Calculations on monoclinic Fe7 Mn5 Ni2 Pd2 [#6] with DFT (PBEsol) (remark: doubtful) yield a lattice parameter a of 7.184 Å, a unit cell dimension b of 3.508 Å and a lattice constant c of 8.123 Å. With SevenNet-l3i5 (machine-learned potential), we obtain for CaNbB4 [P6/mmm] an elastic stiffness c44 of 126.7 GPa, a Poisson's ratio from the Hill-averaged bulk and shear moduli of 0.239, a polycrystalline longitudinal sound velocity of 9.032 km s⁻¹, a shear sound speed (polycrystalline) of 5.290 km s⁻¹ and a Debye temperature (elastic) of 795.4 K. Calculations on tetragonal Ni2 Pd5 [#139] with MEAM (force field) yield a modulus of rigidity (Hill average) of 58.17 GPa, a polycrystalline Young's modulus (Hill) of 158.4 GPa, an elastic stiffness c11 of 295.7 GPa, an elastic stiffness c12 of 123.8 GPa, an elastic stiffness c13 of 164.6 GPa and an elastic stiffness c33 of 223.8 GPa. With HISS, we obtain for a slab model of the (11-20) surface of ordered In0.5Ga0.5P0.75As0.25 (roughly 10 angstroms thick, using the ordered phase's crystallographic axes, outermost arsenic atoms replaced by antimony) an E_vac − E_CBM of 3.5 eV. With WC, we obtain for a (010)-oriented orthorhombic Cs1 F3 Na2 surface [#71] (4.6 Å thin film) a VBM depth below vacuum of 6.3 eV. With optB86b-vdW, we obtain for a (101)-oriented tetragonal Al2 Ca1 Zn4 surface [#139] (8.2 Å thin film) (remark: doubtful) a density of states N(E) averaged over approximately E_F ± 0.2 eV of 0.426 states/eV per atom. With PBE0, we obtain for a neutral Al-on-Sc antisite defect (Al_Sc) (site 1 of 3) in tetragonal ordered Sc0.5Al0.5N [#99] (48-site supercell) a theoretical largest spacing between adjacent energy levels near the Fermi level of 2.133 eV and a theoretical electronic gap between occupied and empty levels of 2.133 eV. With PET-OMAD-S (machine-learned potential), we obtain for Ti replacing Ta (Ti_Ta) in trigonal ordered Ta0.5Nb0.5W2 [#164] (1 of 6 replaced) a substitution energy E_sub of 0.0 eV. Calculations on monoclinic Br1 Cs1 Hg1 I2 [#11] with HSE06 hybrid DFT yield a theoretical energy gap of 3.3 eV. Calculations on tetragonal Rh1 V1 [#123] with WC yield a density of states N(E) averaged over approximately E_F ± 0.2 eV of 1.086 states/eV per atom and an average v_F of 4.409 10⁵ m/s. With r2SCAN meta-GGA, we obtain for monoclinic Ga1 In4 Mg4 [#8] an average distance d_avg from Mg to the 12 nearest atoms of 3.176 Å and an average distance d_avg from In to the 12 nearest atoms of 3.188 Å. Calculations on a slab model of the (001) surface of Ag2 Al1 Cu3 (with a thickness of about 13 Å, orientation given in the ordered crystal's own axes) with r2SCAN meta-GGA yield a work function Φ of 4.7 eV.